Calculated properties

r²SCAN+D3(BJ) predicts that SeS₂ (C2) (+0.5% uniaxial strain along [010]) has a ⟨ε⊥⟩ of -0.179 %.
DFT-HSE06 gives BeZnGe₂As₄ (I4̄) (+1% uniaxial strain along [110]) a ⟨ε⊥⟩ of -0.204 %.
DFT-r2SCAN gives MgCd₂S₃ (I4̄m2) (+1.5% uniaxial strain along [001]) a ⟨ε⊥⟩ of -0.623 %.